Computed values

bixbyite indium oxide in No. 206, nitrogen at the oxygen position adjacent to titanium at the indium position (NO–TiIn), charge +1, spin 1/2, on the In site with 6 O at a mean 2.19 Å, about C1 symmetry, nucleus: In with 5 O at 2.18 to 2.21 Å and 1 N at 2.28 Å, 2.28 Å from the atom with the most spin
functional: PBEsol on HSE06 geometries
remark: this charge is never the stable one
NQCC of ¹¹⁵In: 160 MHz
site spin magnetisation (Voronoi-cell integration): -0.001 electrons

H diffusion along the Σ5 (001) twist grain boundary in fcc Rh
functional: DFT (PBEsol)
remark: the same calculation in r2SCAN missed its lab check
relative stability of substitutional H (energy above the lowest-energy H state there): 1.14 eV
relative energy of interstitial H, referenced to the most stable H state there: 0.00 eV

SiC (silicon carbide) in No. 216, iron on the silicon sublattice at the Si-core Lomer dislocation, Burgers vector 1/2⟨110⟩, line along ⟨110⟩, glide plane (001), core structure: 5/7 ring, one defect per 12.3 Å of line
functional: HSE06 on r2SCAN geometries
remark: not checked against measurements; the crystal between the cell's cores is strongly sheared
equilibrium charge state q at the dislocation core for E_F = E_VBM + E_g/2: -1 e
ground-state charge of the defect in bulk material away from the dislocation, E_F at the middle of the band gap: -1 e
+1/0 charge-state transition energy at the dislocation core, referenced to the bulk valence band edge: 0.46 eV
0/-1 charge-state transition energy at the dislocation core, referenced to the bulk valence band edge: 1.09 eV
Fermi level above the bulk VBM at which the defect in the bulk changes between charge states +2 and +1: 0.12 eV
Fermi level above the bulk VBM at which the defect in the bulk changes between charge states +1 and 0: 0.57 eV

bare (1̄11) surface of monoclinic HfO₂, N atom (bonded to N and C, and to Hf of the surface) of intact adsorbed benzotriazole, surface coverage 0.76 nm⁻²
functional: r2SCAN ΔSCF on r2SCAN+rVV10 geometries
remark: not checked against measurements; at best metastable, as a reacted form is lower
initial-state part of the N 1s shift (relative to N bonded to N and C in gaseous benzotriazole): 2.44 eV